Calculated properties

compound & functional & computed direct gap E_g,dir [eV] & observed \\
\hline
pyrite-type RuS₂ & HSE06 & 1.972 & smallest direct gap = 1.85 eV \\